Computed values

amorphous InGaZnO_x (In/Ga/Zn molar ratio 2/1/1), Zn atom (neighbours O at 1.89, 1.90 and 1.97 Å; nearest metal In at 2.97 Å; 1.92 Å from the defect) at an O vacancy (charge +1; the missing O was bonded to 3 In and 1 Zn; nearest metals Zn at 1.9 Å, In at 2.0 Å, In at 2.4 Å, In at 2.7 Å and Zn at 3.5 Å) by HSE06 on r2SCAN geometries (remark: a learned potential made the glass; this form is never the stable one in HSE06) => local s spin magnetization inside the PAW sphere 0.012 electrons, p-orbital spin population in the atom's PAW sphere 0.027 electrons, local d spin magnetization in the PAW sphere 0.013 electrons
amorphous InGaZnO4 of low density (5.53 g/cm³), H atom (neighbours Ga at 1.61 Å (which has 3 O), In at 1.96 Å (4 O); nearest O at 2.59 and 2.63 Å) at an O vacancy holding one H (charge 0; as H on metal; the missing O was bonded to 1 In and 2 Ga; nearest metals Ga at 1.6 Å, In at 2.1 Å, Ga at 2.4 Å, In at 3.5 Å and Zn at 3.5 Å) by LAK on r2SCAN geometries (remark: a learned potential made the glass; this form is never the stable one in HSE06) => local s spin magnetization inside the PAW sphere 0.001 electrons